Calculations on Li2Ca2Br5Cl (space group P1) with HSE06 hybrid DFT yield a polycrystalline longitudinal elastic wave velocity v$_l$ of 3.315 km s⁻¹, a shear sound speed (polycrystalline) of 1.806 km s⁻¹ and a Debye temperature (elastic) of 198.3 K.
With mBEEF, we obtain for trigonal GeSi$_5$C$_6$ (space group P31m, trigonal) an atomic volume of 10.5 Å3/atom.